Computed values

gaseous GeCl3(OCH2CF3)⁻ (doublet, anion of: trichloro(2,2,2-trifluoroethoxy)germane) was studied in ωB97X-D3(BJ), where its maximum Hirshfeld atomic spin population for Cl equals 0.23 and its Hirshfeld spin population on the 2,2,2-trifluoroethoxo ligand equals 0.03.

gaseous AlCl3(PH3)⁻ (doublet, anion of: trichloro(phosphine)aluminium) was studied in ωB97X-D3(BJ), where its maximum Hirshfeld atomic spin population for Cl equals 0.05 and its Hirshfeld spin population summed over the atoms of the phosphine ligand equals 0.68.

Within ωB97X-D3(BJ), gaseous AlCl3(NCMe)⁺ (doublet, cation of: (acetonitrile)trichloroaluminium) is found to have a maximum Hirshfeld atomic spin population for Cl of 0.49 and a Hirshfeld spin population on the acetonitrile ligand of 0.00.

Within ωB97X-D3(BJ), gaseous NbCl5(AsH3)⁻ (doublet, anion of: (arsine)pentachloroniobium) is found to have a maximum Hirshfeld atomic spin population for Cl of 0.07 and a Hirshfeld spin population on the arsine ligand of 0.03.

gaseous HfCl4(SMe2)⁻ (doublet, anion of: tetrachloro(dimethyl sulfide)hafnium) was studied in ωB97X-D3(BJ), where its maximum Hirshfeld atomic spin population for Cl equals 0.07 and its Hirshfeld spin population on the dimethyl sulfide ligand equals 0.10.

gaseous TaCl4(SMe)⁺ (doublet, cation of: tetrachloro(methanethiolato)tantalum) was studied in ωB97X-D3(BJ), where its maximum Hirshfeld atomic spin population for Cl equals 0.03 and its Hirshfeld spin population on the methanethiolato ligand equals 0.93.

gaseous LaCl2Br⁺ (doublet, cation of: bromodichlorolanthanum) was studied in ωB97X-D3(BJ), where its maximum Hirshfeld atomic spin population for Cl equals 0.38 and its Hirshfeld spin on Br equals 0.61.

gaseous HfCl3(OH)⁺ (doublet, cation of: trichloro(hydroxo)hafnium) was studied in ωB97X-D3(BJ), where its maximum Hirshfeld atomic spin population for Cl equals 0.50 and its Hirshfeld spin population of the OH ligand equals 0.00.